DFT results

Compound, Symmetry, Method, Result
ZrTi3, Pmmn, r2SCAN, "plasma frequency ωp 3.27 eV; √⟨v_F²⟩ 2.90 ×10⁵ m/s; ρ0 × λ 14.5 ×10⁻¹⁶ Ω m²; ħω_p,min 3.22 eV; Drude plasma energy (maximum over directions) 3.32 eV; figure of merit ρλ along the optimal transport axis 13.1 ×10⁻¹⁶ Ω m²"
SrIn6, P4/nbm, r2SCAN, "plasma frequency ωp 3.68 eV; √⟨v_F²⟩ 6.16 ×10⁵ m/s; ρ0 × λ 24.5 ×10⁻¹⁶ Ω m²; ħω_p,min 2.97 eV; Drude plasma energy (maximum over directions) 3.99 eV; figure of merit ρλ along the optimal transport axis 21.4 ×10⁻¹⁶ Ω m²"
La2YNi, "Pnma, No. 62", r2SCAN, "plasma frequency ωp 1.92 eV; √⟨v_F²⟩ 1.90 ×10⁵ m/s; ρ0 × λ 27.4 ×10⁻¹⁶ Ω m²; ħω_p,min 1.85 eV; Drude plasma energy (maximum over directions) 2.02 eV; figure of merit ρλ along the optimal transport axis 24.1 ×10⁻¹⁶ Ω m²"
Sr2ZnPtO6, "C2/m, No. 12", r2SCAN, "plasma frequency ωp 1.50 eV; √⟨v_F²⟩ 1.76 ×10⁵ m/s; ρ0 × λ 42.7 ×10⁻¹⁶ Ω m²; ħω_p,min 1.32 eV; Drude plasma energy (maximum over directions) 1.70 eV; figure of merit ρλ along the optimal transport axis 35.1 ×10⁻¹⁶ Ω m²"
Zr3Cu6Ga5, "Immm, No. 71", r2SCAN, "plasma frequency ωp 3.23 eV; √⟨v_F²⟩ 3.97 ×10⁵ m/s; ρ0 × λ 20.8 ×10⁻¹⁶ Ω m²; ħω_p,min 2.43 eV; Drude plasma energy (maximum over directions) 4.07 eV; figure of merit ρλ along the optimal transport axis 12.9 ×10⁻¹⁶ Ω m²"
Hf3AuC2, P63/mmc, r2SCAN, "plasma frequency ωp 3.84 eV; √⟨v_F²⟩ 3.72 ×10⁵ m/s; ρ0 × λ 14.0 ×10⁻¹⁶ Ω m²; ħω_p,min 3.38 eV; Drude plasma energy (maximum over directions) 4.06 eV; figure of merit ρλ along the optimal transport axis 13.0 ×10⁻¹⁶ Ω m²"
K3Ca4F12, "Im-3, No. 204", r2SCAN, plasma frequency ωp 0.50 eV; √⟨v_F²⟩ 0.39 ×10⁵ m/s; ρ0 × λ 86.3 ×10⁻¹⁶ Ω m²; spin polarization of the current -100 %
Ti3Au2In3, "P-62m, No. 189", r2SCAN, "plasma frequency ωp 2.69 eV; √⟨v_F²⟩ 3.00 ×10⁵ m/s; ρ0 × λ 22.8 ×10⁻¹⁶ Ω m²; ħω_p,min 2.67 eV; Drude plasma energy (maximum over directions) 2.70 eV; figure of merit ρλ along the optimal transport axis 22.8 ×10⁻¹⁶ Ω m²"
Ca2Ag2Au3, C2/m, r2SCAN, "plasma frequency ωp 4.91 eV; √⟨v_F²⟩ 8.31 ×10⁵ m/s; ρ0 × λ 18.0 ×10⁻¹⁶ Ω m²; ħω_p,min 4.09 eV; Drude plasma energy (maximum over directions) 5.47 eV; figure of merit ρλ along the optimal transport axis 15.3 ×10⁻¹⁶ Ω m²"
Ba2Al2Si3, C2/m, r2SCAN, "plasma frequency ωp 1.77 eV; √⟨v_F²⟩ 2.83 ×10⁵ m/s; ρ0 × λ 48.6 ×10⁻¹⁶ Ω m²; ħω_p,min 1.06 eV; Drude plasma energy (maximum over directions) 2.07 eV; figure of merit ρλ along the optimal transport axis 37.0 ×10⁻¹⁶ Ω m²"
Mn2AuN, P21/m, r2SCAN, "plasma frequency ωp 2.48 eV; √⟨v_F²⟩ 3.00 ×10⁵ m/s; ρ0 × λ 26.8 ×10⁻¹⁶ Ω m²; ħω_p,min 2.20 eV; Drude plasma energy (maximum over directions) 2.75 eV; figure of merit ρλ along the optimal transport axis 22.6 ×10⁻¹⁶ Ω m²"
VCrIrPt, "Pmmm, No. 47", r2SCAN, "plasma frequency ωp 5.28 eV; √⟨v_F²⟩ 4.39 ×10⁵ m/s; ρ0 × λ 9.10 ×10⁻¹⁶ Ω m²; ħω_p,min 4.82 eV; Drude plasma energy (maximum over directions) 6.08 eV; figure of merit ρλ along the optimal transport axis 6.98 ×10⁻¹⁶ Ω m²"
Hf2NiGe2, C2/m, r2SCAN, "plasma frequency ωp 2.75 eV; √⟨v_F²⟩ 2.91 ×10⁵ m/s; ρ0 × λ 23.8 ×10⁻¹⁶ Ω m²; ħω_p,min 2.63 eV; Drude plasma energy (maximum over directions) 2.96 eV; figure of merit ρλ along the optimal transport axis 21.5 ×10⁻¹⁶ Ω m²"
NbCr2Pt8, "Immm, No. 71", r2SCAN, "plasma frequency ωp 2.88 eV; √⟨v_F²⟩ 3.58 ×10⁵ m/s; ρ0 × λ 23.7 ×10⁻¹⁶ Ω m²; ħω_p,min 2.42 eV; Drude plasma energy (maximum over directions) 3.29 eV; figure of merit ρλ along the optimal transport axis 18.0 ×10⁻¹⁶ Ω m²"
CuIn2Ga8, P4/mmm, r2SCAN, "plasma frequency ωp 7.75 eV; √⟨v_F²⟩ 11.2 ×10⁵ m/s; ρ0 × λ 9.71 ×10⁻¹⁶ Ω m²; ħω_p,min 5.51 eV; Drude plasma energy (maximum over directions) 8.66 eV; figure of merit ρλ along the optimal transport axis 8.00 ×10⁻¹⁶ Ω m²"
Ni7PtSi8, "P-1, No. 2", r2SCAN, "plasma frequency ωp 4.33 eV; √⟨v_F²⟩ 5.84 ×10⁵ m/s; ρ0 × λ 16.4 ×10⁻¹⁶ Ω m²; ħω_p,min 3.91 eV; Drude plasma energy (maximum over directions) 4.68 eV; figure of merit ρλ along the optimal transport axis 15.3 ×10⁻¹⁶ Ω m²"
CaYAuGa, "P4mm, No. 99", r2SCAN, "plasma frequency ωp 4.18 eV; √⟨v_F²⟩ 5.90 ×10⁵ m/s; ρ0 × λ 17.0 ×10⁻¹⁶ Ω m²; ħω_p,min 3.33 eV; Drude plasma energy (maximum over directions) 4.55 eV; figure of merit ρλ along the optimal transport axis 14.5 ×10⁻¹⁶ Ω m²"
Ta2BC, "Cmcm, No. 63", r2SCAN, "plasma frequency ωp 5.10 eV; √⟨v_F²⟩ 6.02 ×10⁵ m/s; ρ0 × λ 12.6 ×10⁻¹⁶ Ω m²; ħω_p,min 4.94 eV; Drude plasma energy (maximum over directions) 5.30 eV; figure of merit ρλ along the optimal transport axis 12.3 ×10⁻¹⁶ Ω m²"
Ba3Au4Bi2, "C2/m, No. 12", r2SCAN+rVV10, "plasma frequency ωp 2.85 eV; √⟨v_F²⟩ 5.38 ×10⁵ m/s; ρ0 × λ 35.8 ×10⁻¹⁶ Ω m²; ħω_p,min 0.70 eV; Drude plasma energy (maximum over directions) 3.78 eV; figure of merit ρλ along the optimal transport axis 21.7 ×10⁻¹⁶ Ω m²"
ordered Hf0.5Zr0.5Sb0.5As0.5, "P-3m1, No. 164", r2SCAN, "plasma frequency ωp 2.46 eV; √⟨v_F²⟩ 4.40 ×10⁵ m/s; ρ0 × λ 39.1 ×10⁻¹⁶ Ω m²; ħω_p,min 2.05 eV; Drude plasma energy (maximum over directions) 2.64 eV; figure of merit ρλ along the optimal transport axis 34.3 ×10⁻¹⁶ Ω m²"
Hf6PtAl2, "P-62m, No. 189", r2SCAN, "plasma frequency ωp 3.82 eV; √⟨v_F²⟩ 4.07 ×10⁵ m/s; ρ0 × λ 14.7 ×10⁻¹⁶ Ω m²; ħω_p,min 1.79 eV; Drude plasma energy (maximum over directions) 6.12 eV; figure of merit ρλ along the optimal transport axis 6.13 ×10⁻¹⁶ Ω m²"
Ta3MoFe2, "P4/mmm, No. 123", r2SCAN, "plasma frequency ωp 3.52 eV; √⟨v_F²⟩ 3.41 ×10⁵ m/s; ρ0 × λ 15.1 ×10⁻¹⁶ Ω m²; ħω_p,min 2.40 eV; Drude plasma energy (maximum over directions) 3.97 eV; figure of merit ρλ along the optimal transport axis 11.6 ×10⁻¹⁶ Ω m²"
CsTl2ZrBr8, "P2/m, No. 10", r2SCAN+rVV10, "plasma frequency ωp 2.02 eV; √⟨v_F²⟩ 10.6 ×10⁵ m/s; ρ0 × λ 128 ×10⁻¹⁶ Ω m²; ħω_p,min 0.01 eV; Drude plasma energy (maximum over directions) 3.49 eV; figure of merit ρλ along the optimal transport axis 42.7 ×10⁻¹⁶ Ω m²"
NdMgCu4, F-43m, r2SCAN, plasma frequency ωp 4.41 eV; √⟨v_F²⟩ 5.28 ×10⁵ m/s; ρ0 × λ 13.7 ×10⁻¹⁶ Ω m²